Calculated properties

crystal  symmetry  theory  result
Ti3GeTe8  P2  DFT (PBEsol)  bulk modulus 56 GPa
Ir-Cu-Al compound IrCuAl6  P4/mmm  DFT (PBEsol)  DOS near E_F (about ±0.2 eV) 0.375 states/eV per atom